formula; space group; system; theory; calculated band gap [eV]
ordered Sc₀.₂₅Ga₀.₅Al₀.₂₅N; Cmmm; +1% (010) biaxial strain; evGW0@r2SCAN; 1.45
As1 B5 N3 P1; Imm2; 6 GPa; GW (G0W0 from HSE06); 1.53
Y2LuInO; P4/mmm; -; mBEEF; 0.00
ordered Cd₀.₂₅Hg₀.₇₅Te; I4̄2m; -; HSE06; 0.27